Formula, Symmetry, Case, Functional, Remark, Result
Mo1 S4 W1, No. 187, "vanadium atom occupying a molybdenum lattice site, substituted fraction x = 1/4", r²SCAN+D3(BJ), -, substitution energy 0.01 eV
Mo1 O8 Ta2, -, 2D sheet, PBE, doubtful, hole mass (harmonic mean over directions) 5.833 m_e